HSE06+D3(BJ) predicts that LuFClI in R3m has a mean atomic volume of 22.9 Å^3/atom.

MACE-MPA-0 (machine-learned potential) predicts that Mg2PdAg intermetallic in Fm-3m has a mean atomic volume of 17.3 Å^3/atom.

HSE03+SOC gives Zr3SSeTe4 in P3m1 ((0001) in-plane biaxial strain of +2%) a calculated bandgap of 0.00 eV.

r2SCAN+D3(BJ) gives Na2YSbO4 in P2/m a calculated bandgap of 1.64 eV.